Computed values

spinel Y2MgSe4 / DFT-PBE / calculated smallest direct gap 1.33 eV
RbSrTe4 (space group P4/nbm) / DFT-r2SCAN / cell volume per atom 38.8 Å^3/atom